DFT results

HSE06 (partly with r2SCAN force constants) + T-matrix and Boltzmann transport run on 4H-silicon carbide, zirconium-for-carbon substitution, 4H polytype, quasi-cubic (k) C site, charge +1, 1 unpaired electron, Zr relaxed off the site, no free-carrier scattering, 1e20 defects/cm³ (remark: the same calculation in r2SCAN missed its lab check on dopants that give free carriers; leaves out scattering by the defect's spin or reorientation; from a small supercell, whose images affect the defect strongly) finished: average inverse relaxation time for phonon-defect scattering at 2 THz (mass term only) = 0.69 ns⁻¹, average inverse relaxation time for phonon-defect scattering at 3 THz (mass term only) = 4.8 ns⁻¹, average inverse relaxation time for phonon-defect scattering at 4 THz (mass term only) = 26 ns⁻¹, average inverse relaxation time for phonon-defect scattering at 6 THz (mass term only) = 340 ns⁻¹, average inverse relaxation time for phonon-defect scattering at 8 THz (mass term only) = 96 ns⁻¹, average inverse relaxation time for phonon-defect scattering at 12 THz (mass term only) = 70 ns⁻¹